crystal, method, remark, log stability constant (log₁₀ K) at 25 °C
reaction [Rh(H2O)6]³⁺ + Cl⁻ ⇌ [RhCl(H2O)5]²⁺ + H2O in aqueous solution, ωB97M-V/SMD//B3LYP-D4 with 12 explicit outer waters plus a DLPNO-CCSD(T) correction found without them, the same calculation in ωB97M-V/SMD missed its lab check; the method's mean absolute error on like measurements is 2.3 log units, 6.0